Simulation summary

Hf2O (P-3m1) by mBEEF => DOS within ~0.2 eV of EF 0.216 states/eV per atom, average electron speed at the Fermi level 6.750 10⁵ m/s
PbZn4Se5 (I4/mmm) by optPBE-vdW => DOS within ~0.2 eV of EF 0.187 states/eV per atom